Calculated properties

formula; space group; case; functional; calculated min. direct gap [eV]; experimental value
rhombohedral lithium lanthanum bromide LiLaBr4; R-3m, No. 166; -; MS2; 2.341; -
orthorhombic N2SiZn; -; -; PBE+D3(BJ); 3.943; -
orthorhombic hafnium zirconium oxide Hf3ZrO8; Amm2, No. 38; -; GGA-PBEsol; 4.473; -
orthorhombic scandium indium nitride Sc2InN3; Immm, No. 71; -; GGA-PBE; 1.647; -
tetragonal cadmium lead oxide CdPbO2; P4mm, No. 99; at 1 GPa; PBE0@PBE; 3.627; -
tetragonal zinc tin oxide ZnSnO2; P4mm, No. 99; at 1 GPa; HSE06@PBE; 2.276; -
lead selenide PbSe; -; 2D form; HSE; 1.707; -
cubic sodium magnesium telluride Na2Mg3Te4; P-43m, No. 215; -; WC; 2.046; -
monoclinic CsF2N2Re; C2/c, No. 15; +2% uniaxial strain along [100], other dimensions held; GGA-PBEsol; 1.060; -
hexagonal barium niobium oxide Ba4Nb2O9; P63/m, No. 176; +2.4% biaxial strain in the (0001) plane; GGA-PBEsol; 3.646; -
Sc2InAlN4; Pmmm; at 5 GPa; HSE; 1.986; -
zinc-blende ZnSe; F-43m; -; HSE06@PBE; 2.369; band gap = 2.67 eV (cubic, 300 K)
6H-CSi; P63mc, No. 186; +4.5% biaxial strain in the (0001) plane, other dimensions held; GGA-PBEsol; 2.923; unstrained CSi (cubic, F-43m): smallest direct gap = 6.0 eV (300 K)
trigonal indium aluminum nitride In3Al5N8; P3m1, No. 156; +0.75% shear strain between [1-100] and [0001]; PBE0@PBE; 2.119; -
hexagonal Ca2SeTe; P-6m2, No. 187; on the lattice of Mn2SeTe; HSE; 1.770; -
orthorhombic strontium lanthanum niobium oxide Sr2LaNbO6; Pmm2, No. 25; +3% biaxial strain in the (001) plane, other dimensions held; PBE0@PBE; 4.956; -
monoclinic magnesium cadmium mercury telluride Mg2Cd3HgTe6; Cm, No. 8; +3% biaxial strain in the (100) plane, other dimensions held; GGA-PBE; 0.580; -
trigonal F6GeK2; P-3m1, No. 164; -1.5% uniaxial strain along [0001]; HSE06@PBE; 8.474; -
rhombohedral indium gallium oxide InGaO3; R32, No. 155; -; GGA-PBEsol; 1.831; InGaO3 (β-Ga2O3 type, C2/m): band gap = 3.3 eV (approximate)
rhombohedral lead magnesium sulfide PbMgS2; R3m, No. 160; at 6 GPa; GGA-PBEsol; 1.516; -
tetragonal lanthanum scandium indium oxide La2ScInO6; P4/mmm, No. 123; -; r²SCAN; 3.175; -
rhombohedral C2Li2MgO6; R-3, No. 148; -; HSE; 7.258; -
trigonal tungsten tin sulfide WSnS4; P-3m1, No. 164; -; HSEsol; 1.585; -
rhombohedral lead tin selenide PbSnSe2; R-3m, No. 166; -; HSE; 0.353; -